{"formula": "Mg2Zn2S3Te", "sg": "Amm2", "xc": "MACE-MPA-0 (machine-learned potential)", "remark": "without LO-TO splitting", "highest Γ-point phonon frequency [cm-1]": 349}
{"formula": "orthorhombic CuGeO3", "sg": "Pmma", "case": "+0.5% biaxial strain in the (001) plane", "xc": "rVV10", "remark": "not the ground state", "largest on-site spin moment [Bohr magnetons]": 0.646, "strain energy [meV/atom]": 0.310, "mean in-plane stress σ_∥ (positive = tensile) [GPa]": 0.801}
{"formula": "Ti5Cu", "sg": "Cmmm, No. 65", "case": "with the lattice vectors of V5Cu", "xc": "MGGAC", "electronic density of states near the Fermi level (within about 0.2 eV) [states/eV per atom]": 1.435}
{"formula": "SnIrF6", "sg": "R-3, No. 148", "case": "with the lattice vectors of PbIrF6", "xc": "SevenNet-l3i5 (machine-learned potential)", "lowest optical phonon frequency at Γ (imaginary shown as negative) [cm-1]": 63.03}